## MnP-type NiSi with Cl substituted on Si sites at the (110) twin boundary, X_Si substitutional at the GB, distance to GB plane 1.0 Å, one X atom per 0.68 nm²
r²SCAN results
remark: not checked against measurements
E_seg vs. substitutional solute in bulk NiSi (E_seg < 0: segregation favored): -0.27 eV